Computed values

O vacancy in an Pt(111)/monoclinic HfO2(010)/Pt(111) stack, monoclinic HfO2 region, 9.7 Å away from the last atomic plane of the electrode at interface 1, bonded to 3×Hf, 9.4×10¹³ cm⁻² by hybrid DFT (HSE06) (remark: one site in one model; includes a wider rearrangement of the stack; a lone defect's would differ; includes a false magnetism of the electrode; far spins add noise; not checked against measurements) → formation energy at the electrode's Fermi level (against O2 molecules) 5.43 eV, scavenging energy to move this site's O into the electrode (negative if favourable) (between the electrode's inner atoms) 6.60 eV, energy to move this site's O to the nearer interface (negative if favourable) 3.23 eV
substitutional Si_Zr in a TiN(111)/o-Hf0.5Zr0.5O2/TiN(111) stack, 2.1 Å from the outermost electrode plane at interface 1, site bonded to 6 O, 6.3×10¹³ cm⁻² by DFT-PBEsol (remark: one site in one model; the defect moves or rebonds away from this site; includes another atom's leaving its site; includes a wider rearrangement of the stack; not checked against measurements) → formation energy at the electrode's Fermi level (against Si and hcp Zr) 0.76 eV
O vacancy in an W(110)/monoclinic HfO2(010)/W(110) stack, 1.3 angstrom from the electrode's outer atomic plane at interface no. 2, bonding partners 1 Hf and 3 W, 9.4×10¹³ per square centimetre by LAK (remark: one site in one model; includes a wider rearrangement of the stack; not checked against measurements) → formation energy at the electrode's Fermi level (against O2 molecules) 4.44 eV, scavenging energy to move this site's O into the electrode (negative if favourable) (between the electrode's inner atoms) 5.24 eV, energy to move this site's O to the nearer interface (negative if favourable) 0.16 eV
Cl-for-O substitution in the TiN(001)/a-HfO2/TiN(001) stack (excess O: 5.2 nm⁻²), 2.3 angstrom from the electrode's outer atomic plane at interface no. 1, bonding partners 1 Hf and 1 Ti, 8.6×10¹³ per square centimetre by LAK (remark: one site in one model; not checked against measurements) → formation energy at the electrode's Fermi level (against Cl2 molecules and O2 molecules) 1.38 eV
interstitial H in a stack of monoclinic ZrO2(010) between TiN(001) electrodes with 5.5 more O per nm², 3.3 Å inside the electrode from interface 1, 9.2×10¹³ per cm² by hybrid DFT (HSE06) (remark: one site in one model; only metastable here; not checked against measurements) → formation energy at the electrode's Fermi level (against H2 molecules) 2.16 eV
V_O in a Ti3AlC(001)-electrode stack of amorphous HfO2, 1.8 angstrom from the electrode's outer atomic plane at interface no. 1, bonding partners 1 Al and 2 Hf, 7.2×10¹³ per square centimetre by LAK (remark: one site in one model; far spins add noise; not checked against measurements) → formation energy at the electrode's Fermi level (against O2 molecules) 5.58 eV, scavenging energy to move this site's O into the electrode (negative if favourable) (between the electrode's inner atoms) 1.51 eV, scavenging energy to move this site's O into the electrode (negative if favourable) (in a vacancy of C that the electrode already has) 0.12 eV, energy to move this site's O to the nearer interface (negative if favourable) 0.87 eV
an O vacancy in a stack of orthorhombic Hf0.5Zr0.5O2 between W(001) electrodes with 6.0 more O per nm², 1.4 Å from the electrode's outer plane at interface 2, at a site bonded to 1 Hf + 2 W, 7.5×10¹³ per cm² by DFT-PBEsol (remark: one site in one model; the defect moves or rebonds away from this site; includes another atom's leaving its site; not checked against measurements) → formation energy at the electrode's Fermi level (against O2 molecules) 3.69 eV, scavenging energy to move this site's O into the electrode (negative if favourable) (between the electrode's inner atoms) 3.35 eV, energy to move this site's O to the nearer interface (negative if favourable) 0.29 eV
Al on Hf's site in a stack of monoclinic HfO2(001) between TaC(001) electrodes, 8.7 Å from the electrode's outer plane at interface 1, in the monoclinic HfO2, at a site bonded to 7 O, 7.5×10¹³ per cm² by DFT (r2SCAN) (remark: one site in one model; not checked against measurements) → formation energy at the electrode's Fermi level (against fcc Al and hcp Hf) 1.64 eV
V_N in a TiN(001)/a-Ta2O5/TiN(001) stack with 5.2 extra O atoms per nm², in the interfacial atomic layer of the electrode at interface 1, 5 Ti nearest neighbours, areal density 8.6×10¹³ cm⁻² by LAK (remark: one site in one model; not checked against measurements) → formation energy at the electrode's Fermi level (against N2 molecules) 2.56 eV
TiN(001)/a-Al2O3/TiN(001) stack with an interstitial H, 7.4 Å off the electrode's outermost plane at interface 1, located in a-Al2O3, 8.6×10¹³ per cm² by hybrid DFT (HSE06) (remark: one site in one model; includes a wider rearrangement of the stack; far spins add noise; only one void was searched; not checked against measurements) → formation energy at the electrode's Fermi level (against H2 molecules) -0.25 eV
V_N in a TaN(001)-electrode stack of amorphous Al2O3, in the interfacial atomic layer of the electrode at interface 1, 1 Al and 5 Ta nearest neighbours, areal density 8.0×10¹³ cm⁻² by DFT-PBEsol (remark: one site in one model; includes a wider rearrangement of the stack; its own relaxation would lower it; not checked against measurements) → formation energy at the electrode's Fermi level (against N2 molecules) 2.93 eV
V_O in a TaN(001)-electrode stack of amorphous HfO2, 2.1 angstrom from the electrode's outer atomic plane at interface no. 1, bonding partners 3 Hf and 1 Ta, 8.0×10¹³ per square centimetre by DFT (r2SCAN) (remark: one site in one model; not checked against measurements) → formation energy at the electrode's Fermi level (against O2 molecules) 6.51 eV, scavenging energy to move this site's O into the electrode (negative if favourable) (between the electrode's inner atoms) 5.48 eV, scavenging energy to move this site's O into the electrode (negative if favourable) (in a vacancy of N that the electrode already has) 4.59 eV, energy to move this site's O to the nearer interface (negative if favourable) 1.21 eV
Mo on Hf's site in a stack of monoclinic HfO2(010) between Mo(110) electrodes, 2.2 angstrom from the electrode's outer atomic plane at interface no. 1, bonding partners 1 Mo and 5 O, 9.4×10¹³ per square centimetre by DFT (r2SCAN) (remark: one site in one model; includes a wider rearrangement of the stack; not checked against measurements) → formation energy at the electrode's Fermi level (against bcc Mo and hcp Hf) 3.77 eV
hydrogen interstitial in an molybdenum(110)/amorphous Al2O3/molybdenum(110) stack, d = 1.3 Å from the electrode's outermost plane, interface 1, 8.9×10¹³ cm^-2 by DFT (r2SCAN) (remark: one site in one model; not checked against measurements) → formation energy at the electrode's Fermi level (against H2 molecules) -0.60 eV
boron interstitial in an ruthenium(0001)/amorphous HfO2/ruthenium(0001) stack, d = 1.5 Å from the electrode's outermost plane, interface 1, 10.5×10¹³ cm^-2 by DFT-PBEsol (remark: one site in one model; not checked against measurements) → formation energy at the electrode's Fermi level (against α-rhombohedral B) -1.21 eV
oxygen vacancy defect in an amorphous SiO2 capacitor with top and bottom TiN(001) electrodes and 1.7 more oxygen atoms per nm², in amorphous SiO2, 3.8 Å from the outermost electrode layer at interface 2, site with 2 Si nearest neighbours, areal density 8.6×10¹³ cm⁻² by DFT (r2SCAN) (remark: one site in one model; not checked against measurements) → formation energy at the electrode's Fermi level (against O2 molecules) 5.01 eV, scavenging energy to move this site's O into the electrode (negative if favourable) (on an inner site of the electrode's N, which is pushed towards the interface or into it) 3.13 eV, scavenging energy to move this site's O into the electrode (negative if favourable) (in a vacancy of N that the electrode already has) 0.32 eV, energy to move this site's O to the nearer interface (negative if favourable) 0.72 eV